Simulation summary

With r2SCAN meta-GGA, we obtain for Pt5InGa (P4/mmm, no. 123) a mean Bader charge (Pt) of -0.41 e, a mean Bader charge (In) of 1.18 e and a mean Bader charge (Ga) of 0.88 e.

With r2SCAN meta-GGA, we obtain for MgHfNb2N4 (P2/m, no. 10) a mean Bader charge (Mg) of 1.73 e, a mean Bader charge (Hf) of 2.23 e, a mean Bader charge (Nb) of 1.86 e and a mean Bader charge (N) of -1.92 e.

With r2SCAN meta-GGA, we obtain for YSc4Rh2 (P21/m, no. 11) a mean Bader charge (Y) of 1.42 e, a mean Bader charge (Sc) of 1.13 e and a mean Bader charge (Rh) of -2.98 e.

With r²SCAN+rVV10, we obtain for Cs5GeAs3 (Pnma) a mean Bader charge (Cs) of 0.69 e, a mean Bader charge (Ge) of 0.20 e and a mean Bader charge (As) of -1.22 e.

With r²SCAN+rVV10, we obtain for Rb2PbSeS (P21/m, no. 11) a mean Bader charge (Rb) of 0.80 e, a mean Bader charge (Pb) of 0.70 e, a mean Bader charge (Se) of -1.10 e and a mean Bader charge (S) of -1.20 e.

Calculations on SrGaSbO5 (C2/c, no. 15) with r2SCAN meta-GGA yield a mean Bader charge (Sr) of 1.66 e, a mean Bader charge (Ga) of 1.94 e, a mean Bader charge (Sb) of 3.13 e and a mean Bader charge (O) of -1.35 e.

With r2SCAN meta-GGA, we obtain for Cs3Pb4F12 (Im-3m, no. 229) a mean Bader charge (Cs) of 0.92 e, a mean Bader charge (Pb) of 1.69 e and a mean Bader charge (F) of -0.79 e.

With r2SCAN meta-GGA, we obtain for WRu3 (Pm-3m) a mean Bader charge (W) of 0.92 e and a mean Bader charge (Ru) of -0.31 e.